DFT results

titanium trialuminide (I4/mmm), vacancy–H complex (Vac<sub>Ti</sub>–H<sub>i</sub>), Strukturbericht D0_22
functional: DFT-PBEsol
remark: not checked against measurements
formation energy relative to that of H's most stable site (extreme Al-rich limit, where a native defect costs no energy): 0.59 eV
formation energy relative to that of H's most stable site (extreme Ti-rich limit, where a native defect costs no energy): 2.46 eV
formation energy relative to that of H's most stable site (chemical potentials midway between their two extremes): 1.52 eV